First-principles data

## Ge3Si11 (I-4m2)
r2SCAN meta-GGA results
remark: doubtful
electron effective mass m*: 0.28 m_0

## Ca6TiS8 (Fm-3m)
HSE06 hybrid DFT results
V/N: 23.7 Å³/atom

## AgHg2Cu3 (P-3m1)
PET-OMat-S (machine-learned potential) results
wavenumber of the lowest-lying optical phonon at the Brillouin zone centre (negative if imaginary): 49.85 cm-1

## CaScTaCu2 (I-4m2)
HISS results
remark: doubtful: it relaxed to a cell whose proportions differ from the given one's by over 8%
V/N: 21.0 Å³/atom

## Sc2Cd2C (R-3m)
GGA-PBEsol results
wavenumber of the lowest-lying optical phonon at the Brillouin zone centre (negative if imaginary): 53.19 cm-1
phonon contribution to the basal-plane electrical resistivity at 300 K: 22.14 μΩ·cm
phonon resistivity ρ_ph parallel to c at T = 300 K: 51.20 μΩ·cm
electron-phonon coupling constant λ: 0.424
conduction-electron mean free path at 300 K: 5.851 nm

## Al4PAs3 (P-4m2)
PET-OMat-S (machine-learned potential) results
remark: without LO-TO splitting
highest optical phonon frequency at Γ: 423 cm-1

## MgCd4S2Se3 (R3m)
GGA-PBEsol results
bulk elastic modulus: 54 GPa

## Sc2CS (R3m), (0001) plane strained biaxially by +1%
GGA-PBEsol results
remark: without LO-TO splitting
highest optical phonon frequency at Γ: 528 cm-1

## In2GaBP4 (Pmm2)
r2SCAN+D4 results
V/N: 20.2 Å³/atom

## Sn3As2S6 (P-3)
TM results
E_form: -0.33 eV atom⁻¹

## calcium trisulfide (CaS3) (Aea2)
r2SCAN meta-GGA results
calculated E_g (direct): 1.162 eV

## Al5Sb3Se3 (Pmm2)
GGA-PBEsol results
V/N: 28.0 Å³/atom

## Hf2ZrN (Cmmm)
rev-vdW-DF2 results
mean density of states in a window of roughly ±0.2 eV centred on E_F: 0.456 states/eV per atom
mean carrier speed at the Fermi energy: 3.869 10⁵ m/s

## AgGa4AlTe8 (P-42m)
SevenNet-l3i5+D3(BJ) (machine-learned potential) results
bulk elastic modulus: 36 GPa

## ordered In0.5Al0.5GaSe3 (Cm)
r2SCAN meta-GGA results
wavenumber of the lowest-lying optical phonon at the Brillouin zone centre (negative if imaginary): 52.76 cm-1

## InGa3P3As (Amm2), +1% uniaxial strain along [001]
r2SCAN meta-GGA results
wavenumber of the lowest-lying optical phonon at the Brillouin zone centre (negative if imaginary): 61.44 cm-1

## MgBe2P2 (P-3m1)
r2SCAN meta-GGA results
V/N: 14.2 Å³/atom

## Mo3As2P (R32)
r2SCAN meta-GGA results
V/N: 15.6 Å³/atom

## BaO3 (Aea2)
GGA-PBEsol results
remark: without LO-TO splitting
highest optical phonon frequency at Γ: 909 cm-1

## NbMnRuIr (F-43m), (111) plane strained biaxially by +1%
HSE12s results
mean density of states in a window of roughly ±0.2 eV centred on E_F: 0.108 states/eV per atom
spin polarization near E_F: 2.06 %
highest spin magnetic moment among all atomic sites: 4.423 μB
strain energy: 4.293 meV/atom
half-trace of the in-plane stress tensor (compression negative): 4.549 GPa

## ordered LuTe0.5S0.5 (R-3m)
HSE06 hybrid DFT results
calculated band gap: 0.00 eV

## Sr2Ca4TeS5 (C2)
r2SCAN meta-GGA results
ε(0): 12.1

## ordered Mg0.8Zn0.2Se (I-4m2)
r2SCAN meta-GGA results
a-axis length: 4.159 angstrom
cell length c: 29.55 angstrom
density ρ: 3.623 g cm⁻³
avg. NN distance r_NN: 2.543 angstrom

## YMn2Si2 (I4/mmm)
GGA-PBEsol results
remark: without LO-TO splitting
highest optical phonon frequency at Γ: 403 cm-1

## InGaScP3 (P63mc)
PET-MAD-S 1.6 (machine-learned potential) results
bulk elastic modulus: 70 GPa

## MnP-type PdSn
r2SCAN meta-GGA results
wavenumber of the lowest-lying optical phonon at the Brillouin zone centre (negative if imaginary): 63.64 cm-1

## ordered Cs0.25Rb0.25Li0.5Br0.25Cl0.75 (Cm)
HSE06 hybrid DFT results
calculated E_g (direct): 5.750 eV

## LaTi2Zn4 (I4/mmm)
r2SCAN meta-GGA results
density ρ: 6.622 g cm⁻³
avg. NN distance r_NN: 2.707 angstrom
a-axis length: 7.079 angstrom
cell length c: 4.967 angstrom
mean bond length between the Zn site and its 11 nearest neighbours: 2.882 angstrom

## B3 calcium telluride, at 1.5 gigapascals
r2SCAN meta-GGA results
average electronic part of the relative permittivity: 3.990
n_∞ (orientational average): 1.998
optical anisotropy Δn (n_e − n_o): 0.000

## ordered Al0.75Ga0.25P0.75As0.25 (Pmm2)
r2SCAN meta-GGA results
remark: without LO-TO splitting
highest optical phonon frequency at Γ: 446 cm-1

## AgInTe2O8 (C2/m), (001) plane strained biaxially by +1.5%
r2SCAN+SOC results
calculated E_g (direct): 0.433 eV

## HfPdGe2 (P4/mmm)
rev-vdW-DF2 results
V/N: 16.8 Å³/atom